First-principles data

| Formula | Space group | System | Theory | Remark | Result |
|---|---|---|---|---|---|
| titanium nickel silicide TiNiSi2 | Pmn21 | (100)-oriented surface, 9.5 Å film | WC | doubtful: it includes the strain energy of another functional's geometry | surface formation energy 1.56 J m⁻² |
| ordered In0.5Ga0.5Se | R3m | Te_Se (next to 3 In), 1 in 14 | PBE+D3(BJ) | - | theoretical largest energy gap near the Fermi level 0.327 eV; theoretical occupied-unoccupied gap 0.327 eV |
| Mg2PCl | P3m1 | V_Mg× (4-fold site), 36-atom cell, from the pure elements | MACE-MPA-0 (machine-learned potential) | - | E_form 1.78 eV |
| palladium copper arsenide PdCu3As2 | P-4m2 | - | DFT (LDA) | - | mean atomic volume 14.0 Å^3/atom |
| Ru-Rh-Co-Al compound Ru2Rh3CoAl6 | Pmmm | - | DFT-PBE | - | cell length a 3.000 angstrom; b 4.199 angstrom; lattice constant c 12.60 angstrom |
| CsKAgBiBr6 | F-43m | - | r2SCAN+D3(BJ) | doubtful: it includes the strain energy of another functional's geometry | enthalpy of formation -1.42 eV atom⁻¹ |
| SbCrO3 | R32 | - | DFT-PBE | - | largest local magnetic moment (spin contribution) 2.847 μ_B |
| Mg3ZnSn2Si2O12 | R3 | - | rigid-ion Morse (force field) | - | θ_D from elastic constants 573.3 K |